- alpha-quartz SiO2, carbon at an interstitial site, charge +1, spin 1/2, about C1 symmetry, nucleus: O with 2 Si at 1.58 to 1.63 Å, 3.57 Å from the atom with the most spin: PBEsol on HSE06 geometries (remark: a lower, rearranged state exists) isotropic ¹⁷O hyperfine coupling a -7.08 MHz, axial ¹⁷O hyperfine coupling b (A∥ = a + 2b) -5.51 MHz, quadrupole coupling eQVzz/h of ¹⁷O -4.95 MHz, net spin on the atom (in its Voronoi cell) 0.031 electrons
- monoclinic InGaZnO4 in P2/m, #10, antimony dopant on a gallium site, cation-ordered structure, lowest-energy configuration for each charge state: hybrid DFT (HSE06) (remark: not checked against measurements) transition level above the valence band top at a hydrostatic volume change of -1.5% (+2/0) 2.612 eV, transition level above the valence band top at a hydrostatic volume change of +1.5% (+2/0) 2.603 eV, transition level above the valence band top at -2% biaxial strain in the (001) plane (+2/0) 2.738 eV, transition level above the valence band top at +2% biaxial strain in the (001) plane (+2/0) 2.489 eV, transition level above the valence band top at -1% strain under uniaxial stress along [100] (+2/0) 2.588 eV, transition level above the valence band top at +1% strain under uniaxial stress along [100] (+2/0) 2.634 eV
- Si_Al in NiAl(100) (Al-terminated, top-plane site): rev-vdW-DF2 height of Si above the clean surface's top atoms -0.04 Å, displacement of Si from the lattice site 0.04 Å, distance from Si to the nearest Ni 2.42 Å, distance from Si to the nearest Al 2.82 Å, Bader charge of Si -0.27 e, largest displacement of a host atom 0.04 Å
- adsorbate-free rutile-type TiO2(110), etch step HCl(g) → Cl (on 1 Ti) + H (on 1 O) (HCl splitting its H-Cl bond, starting over Ti and O), lateral cell area of 1.15 nm²: rev-vdW-DF2//r²SCAN+rVV10 (remark: not checked against measurements; sensitive to the slab's thickness) reaction energy (from the separated reactants to the product) -1.33 eV
- VOCl3 + SiH4 → VH(SiH3O)Cl3 (addition, gas phase): ωB97X-D3(BJ) Hirshfeld charge on the V in the first reactant 0.45 e, Si-H distance (reacting bond in the second reactant) 1.48 Å, Si-H Mayer bond order (reacting bond in the second reactant) 0.96, Hirshfeld charge on the Si in the second reactant 0.29 e
- gas-phase dissociative electron attachment e⁻ + B(tBu)Cl2 → BCl2 + tBu⁻: CCSD(T)//ωB97X-D3(BJ) (remark: not checked against measurements) thermochemical threshold energy at 0 K 4.19 eV
- h-BN in P63/mmc, vacancy of B next to interstitial H, at the measured lattice, charge 0, spin 1, about C2v symmetry, nucleus: B with 3 N at 1.40 to 1.45 Å, 1.4 Å from the atom with the most spin, mean of 2 alike, the lower in isotropic coupling's size of 2 such: PBEsol on HSE06 geometries isotropic ¹¹B hyperfine coupling a -4.47 MHz, axial ¹¹B hyperfine coupling b (A∥ = a + 2b) 3.13 MHz, quadrupole coupling eQVzz/h of ¹¹B 3.18 MHz, net spin on the atom (in its Voronoi cell) 0.009 electrons
- Mo(N(CH3)2)4 on the Si termination of Mo3Si(110): rev-vdW-DF2 (remark: an adsorbed state has a lower form, perhaps behind a barrier) zero-point energy change on adsorption 0.05 eV, net Bader charge on the adsorbate 0.39 e, work function change on adsorption (one adsorbate per 2.03 nm²) -1.34 eV, highest harmonic wavenumber of the adsorbate 3013 cm-1
- the gas-phase reaction SiCl3(CH2CH2CH3) + SiH3NHSiH3 → SiCl2(N(SiH3)2)(CH2CH2CH3) + HCl, second reactant: a molecular model of an imide bridge; surface modeled: silicon nitride: PBE0-D3(BJ)//ωB97X-D3(BJ) (remark: not checked against measurements) reaction enthalpy at 298 K 14.8 kJ/mol
- β-Ga2O3 in C2/m, F on O's site next to interstitial H, charge 0, at a 3-fold site of O, C1 symmetry, local vibrational mode: the 2nd highest of 3, mainly a stretch of Ga-H: RPBE at r²SCAN's lattice harmonic wavenumber 1338 cm-1
- polar orthorhombic (Pca21) ZrO2 with Zn on 3.12% of the cation sites and Mo on 3.12% of the cation sites, fully relaxed, one Zr30ZnMoO64 special quasirandom structure (SQS), single-domain, x_1 along the long axis and x_3 along P, with P referenced to fluorite: hybrid DFT (HSE06) (remark: not checked against measurements) elastic constant C11 259 GPa, elastic constant C22 369 GPa, elastic constant C33 369 GPa, elastic constant C23 118 GPa, elastic constant C13 67 GPa, elastic constant C12 95 GPa
- SiF2Br⁻ formation by electron attachment to gas-phase SiF3Br with loss of a neutral fluorine atom: CCSD(T)//ωB97X-D3(BJ) (remark: not checked against measurements) thermochemical threshold energy at 0 K 4.14 eV